Computed values

bare Cu₂O (111) substrate, surface Cu atom (bonded to O, and to C of the adsorbate; 0.5 Å below the adsorbate-free surface's top heavy atom) beside intact adsorbed Mo(CO)6, coverage 0.81 × 10¹⁴ cm⁻² by r2SCAN ΔSCF on r2SCAN+rVV10 geometries (remark: its lab check passed, but had no case like this; another termination may be more stable; the surface is metastable, as it has a lower form; partly dissociated, with a bond stretched by over 18%; includes a rearrangement of the slab; a bond of the surface opens; less sure, as electrons probably drifted into a level that the hole pulls down; less sure for a transition metal in a compound) → core-level Cu 2p3/2 binding-energy shift (relative to the substrate's own line) 0.93 eV, final-state (screening) part of the Cu 2p3/2 shift (relative to the substrate's own line) 0.10 eV